Calculated properties

Within r2SCAN meta-GGA, CaPd4As2 (P42/mnm) is found to have an unscreened Drude plasma energy of 3.65 eV, a minimum Drude plasma frequency over polarization directions of 3.27 eV, an energy of the lowest-lying plasmon of 12.24 eV, a −Re(ε)/Im(ε) at a wavelength of 633 nm of 0.46, an opaque-surface solar absorptance α_sol of 38 % and a T_lum (film thickness 10 nm) of 35 %.

Within r2SCAN meta-GGA, Pd8SiTe2 (C2/m) is found to have an unscreened Drude plasma energy of 3.58 eV, a minimum Drude plasma frequency over polarization directions of 2.85 eV, an energy of the lowest-lying plasmon of 12.91 eV, a −Re(ε)/Im(ε) at a wavelength of 633 nm of 0.18, an opaque-surface solar absorptance α_sol of 42 % and a T_lum (film thickness 10 nm) of 28 %.

Within r2SCAN meta-GGA, monoclinic AgGa4Al3 (C2/m) is found to have an unscreened Drude plasma energy of 9.18 eV, a minimum Drude plasma frequency over polarization directions of 8.39 eV, an energy of the lowest-lying plasmon of 14.19 eV, a −Re(ε)/Im(ε) at a wavelength of 633 nm of 1.6, an opaque-surface solar absorptance α_sol of 13 % and a T_lum (film thickness 10 nm) of 10 %.

Within r2SCAN meta-GGA, tetragonal Ta4Mo3Mn (P4/mmm) is found to have an unscreened Drude plasma energy of 6.55 eV, a minimum Drude plasma frequency over polarization directions of 5.56 eV, an energy of the lowest-lying plasmon of 15.20 eV, an opaque-surface solar absorptance α_sol of 36 %, a T_lum (film thickness 10 nm) of 21 % and a spectral width of the hyperbolic regime of 0.00 eV.

Within r2SCAN meta-GGA, La2IrPdP2O2 (P-4m2) is found to have an unscreened Drude plasma energy of 3.82 eV, a minimum Drude plasma frequency over polarization directions of 0.36 eV, an energy of the lowest-lying plasmon of 1.74 eV, a transparency bandwidth above the plasmon resonance of 0.19 eV, an opaque-surface solar absorptance α_sol of 56 % and a T_lum (film thickness 10 nm) of 57 %.

Sc5Ni2Si (I4/mcm) was studied in r2SCAN meta-GGA, where its unscreened Drude plasma energy equals 2.17 eV, its minimum Drude plasma frequency over polarization directions equals 1.99 eV, its energy of the lowest-lying plasmon equals 13.80 eV, its −Re(ε)/Im(ε) at a wavelength of 633 nm equals 0.19, its opaque-surface solar absorptance α_sol equals 43 % and its T_lum (film thickness 10 nm) equals 30 %.

orthorhombic NiCu2Au (Pmmm) was studied in r2SCAN meta-GGA, where its unscreened Drude plasma energy equals 5.83 eV, its minimum Drude plasma frequency over polarization directions equals 5.54 eV, its −Re(ε)/Im(ε) at a wavelength of 633 nm equals 0.62, its opaque-surface solar absorptance α_sol equals 33 %, its T_lum (film thickness 10 nm) equals 26 % and its spectral width of the hyperbolic regime equals 0.00 eV.

monoclinic Sr2GaBiP (P21/m) was studied in r2SCAN+rVV10, where its unscreened Drude plasma energy equals 2.25 eV, its minimum Drude plasma frequency over polarization directions equals 0.74 eV, its energy of the lowest-lying plasmon equals 11.89 eV, its opaque-surface solar absorptance α_sol equals 65 %, its T_lum (film thickness 10 nm) equals 47 % and its spectral width of the hyperbolic regime equals 0.20 eV.

Th3P4-type Nd3Se4 was studied in r2SCAN+rVV10, where its unscreened Drude plasma energy equals 2.47 eV, its energy of the lowest-lying plasmon equals 16.15 eV, its opaque-surface solar absorptance α_sol equals 70 %, its T_lum (film thickness 10 nm) equals 75 % and its mean imaginary part of the interband dielectric function from 800 to 2500 nm equals 5.7.

Within r2SCAN meta-GGA, LaMg2Sn (P4/mmm) is found to have an unscreened Drude plasma energy of 4.40 eV, an energy of the lowest-lying plasmon of 12.21 eV, a −Re(ε)/Im(ε) at a wavelength of 633 nm of 0.21, an opaque-surface solar absorptance α_sol of 41 %, a T_lum (film thickness 10 nm) of 22 % and a spectral width of the hyperbolic regime of 0.00 eV.

Sc2Ni6P5 (I4/mmm) was studied in r2SCAN meta-GGA, where its unscreened Drude plasma energy equals 4.04 eV, its minimum Drude plasma frequency over polarization directions equals 3.57 eV, its energy of the lowest-lying plasmon equals 20.50 eV, its −Re(ε)/Im(ε) at a wavelength of 633 nm equals 0.07, its opaque-surface solar absorptance α_sol equals 46 % and its T_lum (film thickness 10 nm) equals 32 %.

trigonal Ti3VC2As2 (P3m1) was studied in r2SCAN meta-GGA, where its unscreened Drude plasma energy equals 3.01 eV, its minimum Drude plasma frequency over polarization directions equals 2.95 eV, its energy of the lowest-lying plasmon equals 20.92 eV, its opaque-surface solar absorptance α_sol equals 46 %, its T_lum (film thickness 10 nm) equals 30 % and its spectral width of the hyperbolic regime equals 0.00 eV.